Computed values

WTaS4 (space group P-6m2)
functional: PBE+D3(BJ)
unit-cell edge length a: 3.227 Å
c: 12.04 Å

NiPdSi (space group P-62m)
functional: r2SCAN meta-GGA
unit-cell edge length a: 6.080 Å
c: 3.503 Å

ordered AlP0.8As0.2 (space group R3m)
functional: DFT (PBE)
unit-cell edge length a: 3.929 Å
c: 48.10 Å

L12 FePt3 (space group Pm-3m)
functional: DFT (PBEsol)
unit-cell edge length a: 3.855 Å
ρ_calc: 18.59 g/cm3
average nearest-neighbour interatomic distance: 2.726 Å
average distance from Pt to its 12 nearest neighbors: 2.726 Å
experimental value: a = 3.88 Å (L1_2), density = 18.41 g/cm³ (isoferroplatinum, calculated from X-ray cell)